Computed values

| crystal | symmetry | case | theory | remark | result |
|---|---|---|---|---|---|
| α-cristobalite SiO2(101) with single silanols (one OH per surface Si) at 4.9 per nm² | - | reaction O-AlMeCl* + O3 → O-AlCl(CH2-OOOH)* (oxidant's insertion; following O-H* + AlMe2Cl → O-AlMeCl* + CH4; the grafted Al is bonded to one O and one OH of the surface), 1.63 nm² supercell | RPBE//r2SCAN+rVV10 | not checked against measurements; one determinant describes ozone poorly; the saddle may be that of another motion | activation energy with respect to the adsorbed reactant 0.65 eV; apparent activation energy (TS relative to the separated reactants) 0.69 eV; activation energy of the reverse reaction 2.07 eV; overall energy barrier (largest rise from any state to a later one) 0.69 eV |
| one S atom on free-standing monolayer 1H-WS2 with one S vacancy in the upper face | - | - | RPBE-D3(0) on r2SCAN+rVV10 geometries | r2SCAN+rVV10 missed the one such barrier measured; bonds of the sheet break open; the guest pulls one of the sheet's atoms from its place; changing places with one of the sheet's atoms may be far easier; partly strain, at r2SCAN+rVV10's lattice constant | energy of the penetration transition state with respect to the isolated atom 1.34 eV; transition-state energy for passing through, relative to an adatom on the pristine sheet 3.20 eV |
| OsAl | Pm-3m | Sb migration by the vacancy mechanism, on Al's site, paired with a vacancy of Al | PBEsol on r2SCAN geometries | the same calculation in r2SCAN missed its lab check; an upper bound | activation energy for diffusion with a frozen-in vacancy concentration 3.58 eV |
| product-complex minimum on the gas-phase potential energy surface for the protolysis Nb(CH3O)5 + HCl → Nb(CH3O)4Cl + CH3OH | - | in the singlet electronic state | ωB97M-V//ωB97X-D3(BJ) | not checked against measurements | H − H(separated reactants) at 298 K -98.9 kJ/mol |
| zinc-blende BP | F-43m | Ir-for-B substitution, under the most favourable growth conditions for the dopant, Δμ_Ir = -1.08 eV and Δμ_B = -0.26 eV relative to the elemental phases | r2SCAN with HSE06 band edges | the defect may not keep this charge in a larger cell; not checked against measurements | energy of formation for net charge -2 with the electron chemical potential at the VBM 8.62 eV |
| antipolar Pbca Hf0.5Zr0.5O2 (001) slab in vacuum (6 cation layers) | - | Miller indices referred to a 10.0 × 5.2 × 5.1 Å cell, Hf and Zr alternating plane by plane, unpassivated, 2 Y on Hf sites and 1 O vacancy per 53 Å² surface cell, dopants in the central layers | LDA on r2SCAN+rVV10 geometries | not checked against measurements; includes a rearrangement of a face | E_sol vs. Y2O3 (bixbyite, consumed) and HfO2 (monoclinic, released) 0.313 eV per Y; unsigned change in vacuum-level step relative to the undoped film 0.46 eV |
| In-on-Hf substitutional defect near the amorphous HfO2/amorphous InGa3Zn2O8 heterointerface | - | a-HfO2 side of interface 1, 1.5 Å in, bonded to 5 O, EF = E_VBM of amorphous InGa3Zn2O8, against elemental tetragonal In and hcp Hf | r2SCAN meta-GGA | one site in one model; not checked against measurements | E_form(q = -1) 7.86 eV |
| cubic ZnTe (zinc telluride) | F-43m | [110] tensile deformation with full transverse and shear relaxation | r2SCAN meta-GGA | on a k-mesh that may miss the band edges | calculated energy gap Eg at tensile strain ε = 0% 1.78 eV; calculated energy gap Eg at tensile strain ε = 1% 1.73 eV; calculated energy gap Eg at tensile strain ε = 2.5% 1.66 eV; calculated energy gap Eg at tensile strain ε = 5% 1.54 eV; calculated energy gap Eg at tensile strain ε = 7.5% 1.46 eV; calculated energy gap Eg at tensile strain ε = 10% 1.40 eV |
| ZrSSe-on-ZrS2 heterobilayer at a fractional upper-layer shift of 1/6 of the long unit-cell diagonal from the AbC CaB registry, ZrSSe ordered Se-Zr-S bottom to top | - | ABC notation read from the bottom, anion planes capitalized, common strained lattice, AbC AbC reached at 1/3 | r2SCAN+rVV10 | not checked against measurements | stacking energy relative to AbC AbC 50.11 meV per unit cell; spacing of the atomic planes bounding the van der Waals gap 3.391 Å; electrostatic potential step Δφ across the slab (vacuum above minus below) 68.6 mV |
| isolated C adatom on Zr(0001) | - | - | RPBE | not checked against measurements; the adatom is metastable, as it's lower once it enters or rearranges the surface; the program warned about an electronic state; the slab's magnetism may be an artefact | adatom adsorption energy E_ads (gas-phase atom as zero, negative if bound) -7.839 eV |
| InP (110) surface, otherwise clean | - | reaction Ga(CH3)2* → GaCH3* + CH3* (decomposition of an adsorbed fragment; the group's CH3 moves to a surface In atom that is bonded to its site, and its Ga atom bonds to a surface P atom that is two bonds from its site) at two bonded surface atoms (In-CH3 and P-Ga(CH3)2), 1.47 nm² supercell | ωB97M-V//r2SCAN+rVV10 | r2SCAN+rVV10 missed its lab check on barriers | barrier height 0.92 eV; activation energy of the reverse reaction 0.46 eV |
| Ge | - | substitutional N atom neighboring a substitutional Sn atom, at the measured lattice, charge +1, C3v symmetry, local vibrational mode: the 2nd highest of 2, 2-fold degenerate | r2SCAN meta-GGA | - | harmonic wavenumber 399 cm^-1; harmonic vibrational frequency (64-site supercell, single k-point) 403 cm^-1; localised-mode wavenumber in the harmonic approximation for ¹⁵N rather than ¹⁴N on the defect's N site 387 cm^-1 |
| 4H-SiC | - | Ca-for-Si substitution, 4H polytype, charge -1, spin 1/2, on the quasi-cubic site of Si, about Cs symmetry, nucleus: C with 3 Si at 1.84 to 1.86 Å and 1 Ca at 2.23 Å, with the most spin | DD-PBE0 on HSE06 geometries | - | carbon-13 contact hyperfine coupling 57.3 MHz; ¹³C anisotropic hyperfine parameter b (A∥ = a + 2b) 54.0 MHz; spin density integrated over the atom's Voronoi cell 0.565 electrons |
| tetragonal ordered Mg0.5Zn0.5Se | P-4m2 | La-for-Mg substitution, ordered compound, μi set to the pure elements | r2SCAN+rVV10 with HSE06 band edges | not checked against measurements | E_form (EF at midgap) -0.74 eV; lowest-formation-energy charge state at midgap 1 e |
| BN | F-43m | recoiling N atom, bonded to 4 B, 184-atom cell at 0 K, kicked about 3° off [100], 52° from pointing at a bonded neighbour, on a line that passes 0.2 Å from the N atom 3.6 Å ahead, one trajectory after a recoil of 29.7 eV | r2SCAN meta-GGA | not checked against measurements | trajectory maximum of E_pot − E_pot(perfect crystal) 24.62 eV |
| Ru(0001) with hcp-site O at one-quarter-monolayer coverage in a (2×2) arrangement | - | band of the Ti-Cl stretch of Cl bonded to Ti (one mode per cell) at the reacting site after the step TiCl4 → TiCl3* + Cl*, 1.0 nm² surface cell | r2SCAN+rVV10 | such values missed their lab check in r2SCAN+rVV10; the product may have lower forms | harmonic wavenumber 441 cm^-1 |
| NO on chlorinated monoclinic HfO2(-111) with 2.3 terminal and 6.9 bridging Cl per nm² | - | molecularly adsorbed at 0.76 per nm² | RPBE-D3//r2SCAN+rVV10 | not checked against measurements | E_slab+ads − E_slab − E_ads,free -0.16 eV |
| monolayer H-terminated Si(110) (one H per top Si atom) after adsorbing 3.2 HCl molecules per nm² | - | 1.25 nm² supercell | r2SCAN+rVV10 | a rebuilt layer, which a real surface needn't reach; this method missed its lab check on level shifts | shift of the vacuum level from the unmodified surface, relative to the potential deep in the slab 0.56 eV |
| substoichiometric antipolar Pbca Hf0.5Zr0.5O2 missing 1.56% of its oxygen atoms, with the vacancies uncompensated | - | εxx = εyy = 0% referred to the polar phase's (001) plane, this phase's own lowest-energy orientation, one SQS realization, Hf16Zr16O63 | DFT-LDA | not checked against measurements | ΔE relative to the polar Pca2_1 film -17.5 meV per formula unit |
| the aqueous reaction SiHF(SiH3)2 + HOCl → HCl + SiHF(SiH3)(OSiH3) | - | undissociated molecules at 1 mol/L in pure water, no explicit solvent | LC-ωPBE-D3(BJ)/SMD//B3LYP-D4 | checked against only a few measurements | Gibbs free energy change for the reaction at 25 °C -435.6 kJ/mol |
| the gas-phase dissociation GaMe3(NHMe2) → GaMe2(NHMe2) + CH3 | - | - | CCSD(T)//ωB97X-D3(BJ) | not checked against measurements | BDE at 0 K 3.39 eV |
| ordered Hf0.5Zr0.5O2 | Pc | Ga-for-Hf substitution neighboring a vacancy on the O sublattice, polar orthorhombic phase, Hf and Zr in alternate (001) planes, charge 0, spin 1/2, on the O site with 2 Hf and 1 Zr at a mean 2.11 Å, about C1 symmetry, nucleus: O with 1 Ga at 2.06 Å, 2 Zr at 2.14 to 2.28 Å and 1 Hf at 2.21 Å, 2.06 Å from the atom with the most spin | r2SCAN on HSE06 geometries | this charge is never the stable one | quadrupolar coupling constant χ of oxygen-17 -1.69 MHz; spin density integrated over the atom's Voronoi cell 0.046 electrons |
| Si–O bond cleavage in Si(OSiH3)3-OSiH3 (SiO2 cluster model) by HF with HCl in aqueous solution | - | 3 more waters included explicitly, 1 mol dm⁻³ etchant with its components already associated, proceeds associatively | ωB97M-V/SMD//B3LYP-D4 | this method missed its lab check; the change with temperature is unreliable | Gibbs free energy barrier at 80 °C (largest rise from the reactants or any preceding minimum) 79.6 kJ/mol; log10 of the reaction rate per bond in 1/s from the Eyring equation at 80 °C with the preassociated etchant complex at 1 M 1.1 |
| gallium zinc oxide (amorphous, 1 Ga per 2 Zn) | - | 11 O atoms (those within 4 Å of the defect) at an O vacancy holding one H (charge +1; as H on metal; the missing O was bonded to 1 Ga and 3 Zn; nearest metals Ga at 1.8 Å, Zn at 2.0 Å, Zn at 2.3 Å, Zn at 3.1 Å and Ga at 3.4 Å) | r2SCAN meta-GGA | not checked against measurements; a learned potential made the glass; includes a lasting rearrangement of the glass; without the cell's charged background, about 0.2 eV higher per unit of positive charge | initial-state contribution to the mean oxygen 1s binding-energy shift from the same atoms in the absence of the defect 0.25 eV |
| (001)-oriented polar orthorhombic Hf0.5Zr0.5O2 (space group Pca2_1) between short-circuited titanium-terminated TiN(111) electrodes | - | 8 cation planes thick, ordered alloy, rock-salt TiN strained to fit the film, abrupt single-domain model, polarization counted from cubic fluorite, with Ta in place of the metal of the electrode's first plane at its top interface, at the top electrode | LDA on r2SCAN+rVV10 geometries | the same calculation in r2SCAN+rVV10 missed its lab check; includes any change in the interface's bonding | change in electron Schottky barrier height on polarization reversal (P away from minus toward the electrode) -0.28 eV |
| dissociation of adsorbed CH3C(CH3)NCHCH into adsorbed CH3CCH3 and CHCHN on the Al-terminated NiAl(100) surface | - | - | optB88-vdW//rev-vdW-DF2 | not checked against measurements | ΔE_rxn (species adsorbed separately) -0.85 eV |
| indium zinc oxide (amorphous, 1 In per 5 Zn) | - | O atom (bonded to 4 Zn; 3.14 Å from the defect) at an O vacancy (charge 0; the missing O was bonded to 2 In and 2 Zn; nearest metals Zn at 1.7 Å, In at 1.9 Å, In at 2.3 Å, Zn at 2.3 Å and Zn at 2.9 Å) | r2SCAN meta-GGA | not checked against measurements; a learned potential made the glass; it may ionize in a larger cell; with the core hole its sign may differ | initial-state ΔBE(O 1s) vs. the O mean in the defect-free film -0.34 eV; initial-state O 1s core-level binding energy shift relative to the same atom in the defect-free structure 0.02 eV |
| AlN (aluminum nitride) | - | B-for-Al substitution neighboring a Sc-for-Al substitution, q = 0, point group C1 | HSE06 at r2SCAN's lattice | - | mean separation of the defect's boron atom from 3 neighbouring nitrogen atoms 1.648 Å |
| reaction Al(C2H5)Br2* → AlBr2* + C2H5* on Al-terminated D0₂₃-ZrAl3(110) | - | - | harmonic transition-state theory on rev-vdW-DF2 | this method missed its lab check on barriers; the saddle is mainly another motion than the bond's breaking | base-10 logarithm of the forward reaction rate constant in s⁻¹ at 200 °C 9.0; base-10 logarithm of the forward reaction rate constant in s⁻¹ at 300 °C 9.6; base-10 logarithm of the forward reaction rate constant in s⁻¹ at 400 °C 10.0; log10 kb (s⁻¹ per site, unit coverages) at 300 °C 11.0; log10 of the fraction of gas-phase collisions with the surface that lead to reaction at 300 °C 0.0 |
| cubic ordered Ga0.25Al0.75P | P-43m | Co-for-Al substitution, ordered phase of the alloy | r2SCAN with HSE06 band edges | such peaks were too low in GaN; this method missed its lab check on levels | PL peak position for radiative electron capture by the 0 charge state 1.30 eV |
| cubic ordered AlSb0.125As0.875 | F-43m | interstitial Ni, ordered alloy, under the most favorable growth conditions for the defect, Δμ_Ni = -0.8 eV relative to the elemental phase | r2SCAN with HSE06 band edges | a lower state may be missing; the defect may not keep this charge in a larger cell; not checked against measurements | energy of formation for net charge -1 with the electron chemical potential at the VBM 4.07 eV |
| tetragonal TiTaN2 (titanium tantalum nitride) | I41/amd | Sb diffusing by the vacancy mechanism, ordered alloy, substitutional on the N site, paired with a N vacancy | r2SCAN meta-GGA | not checked against measurements | binding energy of the solute–vacancy pair (positive values mean binding) 0.44 eV |